Simulation summary

LuCo5Pt4 (space group I4/mmm) by r2SCAN (remark: the magnetic order is undecided) → largest atomic moment 2.12 μB, magnetisation 0.88 T, size of the spin polarisation at Fermi level 61 %, lead of parallel spins over the best other order 1.1 meV per magnetic atom
SbAsO₃ (space group P2₁/c, No. 14) by HSE06 → calculated band gap 4.35 eV
LiCo₂O₄ (space group C2/c, No. 15) by r2SCAN+U+rVV10 → largest atomic moment 1.01 μB, magnetisation 0.00 T, lead of parallel spins over the best other order -5 meV per magnetic atom
Cs3AlO3 (space group C2/m) by G₀W₀@r2SCAN, before the exciton → calculated band gap by G0W0, before the exciton 5.10 eV
MgBe₂N₂ (space group P3̄m1, No. 164) by r2SCAN+rVV10 → bulk modulus 200 GPa
P₂O₃ (space group I2₁3, No. 199) by PBE → net moment 0.00 μB/atom
UMo₂B₆ (space group Immm, No. 71), no spin by r2SCAN → density 9.03 g/cm³, cohesive energy 6.45 eV/atom, states at Fermi level 0.60 per eV per atom
NaLi2AlH6 (space group P-3) by r2SCAN → density 1.18 g/cm³, cohesive energy 2.49 eV/atom
C15 TiCo₂ (space group Fd3̄m, No. 227) by r2SCAN → largest atomic moment 1.54 μB, magnetisation 0.64 T, size of the spin polarisation at Fermi level 18 %
K2CuF4 (space group Cmce) by r2SCAN+rVV10 → energy of formation -2.59 eV/atom
RbCrCl₃ (space group Pm3̄m, No. 221) by r2SCAN+U+rVV10 → energy of formation -1.75 eV/atom
NiAs-type CrSe by r2SCAN → density 5.65 g/cm³, cohesive energy 3.69 eV/atom, states at Fermi level 0.317 per eV per atom; vs observed: density 6.1 g/cm³